According to DFT-r2SCAN, a (110)-oriented tetragonal Ga$_{5}$CuTi$_{4}$ surface in P4/m, no. 83 (t$_{film}$ = 17.5 Å) has an electron work function of 3.6 eV. According to PET-OMAD-S (machine-learned potential), Sr2Y2Au2SeS5 in Pm has a cell volume per atom of 23 Å³ per atom. At the r²SCAN+D3(BJ) level, a neutral Vac$_\text{Ga}$ center (site 4 of 4) in orthorhombic ordered GaSe$_{0.75}$S$_{0.25}$ in Pmn2$_{1}$, no. 31 (32-atom simulation cell, with respect to the elemental phases) shows an E$_{form}$ of 2.9 eV. According to optPBE-vdW, a Bi$_\text{V}$ center (site 1 of 3) in orthorhombic V$_{3}$HfO$_{8}$ in Pmmm, no. 47 (1 in every 9 substituted) (remark: doubtful: it includes the strain energy of another functional's geometry) has an energy of substitution of 3.9 eV. At the vdW-DF2 level, CsHg2TlTe4 in I222 shows a theoretical E$_{gap}$ of 1.1 eV. According to DFT-HSE06, rhombohedral BiIn$_{8}$As$_{9}$ in R3m, no. 160 (well-separated dopants) (remark: doubtful) has a total magnetization of the cell of 0.250 μ_B and a highest spin moment of any atom of 0.024 μ_B. At the DFT-r2SCAN level, the (100) surface of Y4ScSb5 in I4/m (14.4 Å film) shows an avg. NN distance r$_{NN}$ of 2.984 angstrom, a height difference between the highest and lowest nuclei in the film of 14.02 angstrom and a shortest interatomic distance of 2.841 angstrom. According to optPBE-vdW, triclinic Sn$_{8}$Au$_{7}$AgSb$_{8}$ in P1, no. 1 (remark: doubtful: it includes the strain energy of another functional's geometry) has a formation enthalpy of 0.0 eV/atom. At the DFT-PBEsol level, a (110)-oriented tetragonal MnSc$_{2}$Mg surface in P4/mmm, no. 123 (t$_{film}$ = 4.5 Å) shows a N(E) within ~0.2 eV of E$_{F}$ of 1.199 states/eV per atom, a spin polarisation in the vicinity of the Fermi level of -6.78 % and a highest spin moment of any atom of 2.338 μ_B. At the DFT-PBEsol level, cubic AgNiMg$_{2}$ in Fm-3m, no. 225 shows a formation enthalpy of -0.1 eV/atom. At the HISS level, a P$_\text{As}$ center in a sheet of SnAs (1 in every 18 substituted) shows a theoretical maximum gap around the Fermi energy of 2.047 eV and a theoretical energy of the lowest unoccupied state relative to the highest occupied state of 2.047 eV. According to DFT-r2SCAN, orthorhombic Ni$_{3}$Cr$_{3}$Ca$_{2}$SrP$_{6}$ in F222, no. 22 has a theoretical E$_{gap}$ of 0.0 eV. According to OFR2, Sr2MgGa2As4 in C2/m has a N(E) within ~0.4 eV of E$_{F}$ of 0.142 states/eV per atom. At the SOGGA level, a (10-10)-oriented hexagonal Al$_{3}$AuPt$_{2}$Zr$_{3}$ surface in P-62m, no. 189 (t$_{film}$ = 5.9 Å) shows an E$_{surf}$ of 2.3 J m-2. According to DFT-r2SCAN, a (001)-oriented surface of KMnO₄ (potassium permanganate) in Pnma (7.4 Å thick) has an E$_{surf}$ of 0.2 J m-2. According to vdW-DF-C09, a neutral Vac$_\text{O}$ center (site 1 of 6) in orthorhombic ordered Al$_{2}$Ge$_{0.5}$Si$_{0.5}$O$_{5}$ in Amm2, no. 38 (48-atom simulation cell, with respect to the elemental phases) (remark: doubtful: it includes the strain energy of another functional's geometry) has an E$_{form}$ of 6.1 eV. At the PET-MAD-S 1.6 (machine-learned potential) level, a neutral Al$_\text{I}$ center (next to 5 La) in triclinic Al$_{2}$La$_{3}$I$_{2}$ in P-1, no. 2 (28-atom simulation cell, with respect to the elemental phases) shows an E$_{form}$ of 4.3 eV. According to DFT-r2SCAN, the (110) surface of Ru2NiCu in P4/mmm (5.4 Å film) has an avg. NN distance r$_{NN}$ of 2.506 angstrom, a height difference between the highest and lowest nuclei in the film of 3.517 angstrom and a shortest interatomic distance of 2.490 angstrom. According to DFT-r2SCAN, a neutral Vac$_\text{Ge}$ center (site 1 of 5) in trigonal Sn$_{6}$Ge$_{5}$Si in P3m1, no. 156 (36-atom simulation cell, with respect to the elemental phases) has an E$_{form}$ of 0.6 eV. According to WC, an Ir$_\text{Ta}$ center in cubic TaAlBa$_{2}$O$_{6}$ in Fm-3m, no. 225 (1 in every 4 substituted) has a total magnetization of the cell of 2 μ_B and a highest spin moment of any atom of 1.002 μ_B. At the DFT-HSE06 level, a (110)-oriented monoclinic V$_{6}$C$_{5}$ surface in C2/m, no. 12 (t$_{film}$ = 12.5 Å) (remark: doubtful: it includes the strain energy of another functional's geometry) shows an E$_{surf}$ of 3.1 J m-2. At the BEEF-vdW level, rhombohedral InIr$_{2}$Sc$_{4}$ in R-3m, no. 166 shows a N(E) within ~0.4 eV of E$_{F}$ of 0.631 states/eV per atom. At the DFT-r2SCAN level, monoclinic ZrMnNa$_{2}$Se$_{4}$ in P2/m, no. 10 (remark: not the ground state) shows a cell length a of 6.825 angstrom, a length of lattice vector b of 3.918 angstrom and a c lattice constant of 7.237 angstrom. According to PBEsol+DMFT, monoclinic AlCo$_{2}$FeC in P2/m, no. 10 has a largest long-lived d-shell local moment in the paramagnetic state of 0.623 μ_B and a max. d-shell μ$_{inst}$ of 1.825 μ_B. According to DFT-PBEsol, a (11-20)-oriented rhombohedral CuCoO$_{3}$ surface in R-3, no. 148 (t$_{film}$ = 7.2 Å) has a N(E) within ~0.2 eV of E$_{F}$ of 0.747 states/eV per atom, a spin polarisation in the vicinity of the Fermi level of -16.61 % and a highest spin moment of any atom of 0.684 μ_B. According to DFT (LDA), a slab model of the (0001) surface of Ca (thickness ≈ 13 Å) has an electron work function of 3.1 eV. According to EAM (force field), a (100)-oriented tetragonal Ni$_{2}$PtCo surface in I-4m2, no. 119 (t$_{film}$ = 9.0 Å) has an E$_{surf}$ of 2.3 J m-2. At the SevenNet-l3i5+D3(BJ) (machine-learned potential) level, a (001)-oriented monoclinic ScLuY$_{2}$O$_{6}$ surface in P2$_{1}$/c, no. 14 (t$_{film}$ = 8.6 Å) shows an E$_{surf}$ of 1.5 J m-2. According to DFT-HSE06, a (10-10)-oriented trigonal AgPt$_{2}$Mg$_{6}$ surface in P-3m1, no. 164 (t$_{film}$ = 15.9 Å) has a N(E) within ~0.2 eV of E$_{F}$ of 0.292 states/eV per atom. According to DFT-r2SCAN, cubic Co$_{7}$Cr in Fm-3m, no. 225 has a cell length a of 7.080 angstrom. According to r²SCAN+rVV10, a two-dimensional crystal of h-BN (thickness 1 layer) has an avg. NN distance r$_{NN}$ of 1.444 angstrom, a thickness between the outermost atoms of 0.000 angstrom and a cell length a of 2.501 angstrom. According to BEEF-vdW, a (100)-oriented orthorhombic Ru$_{5}$VTa$_{2}$ surface in Pbam, no. 55 (t$_{film}$ = 13.3 Å) has an electron work function of 4.3 eV.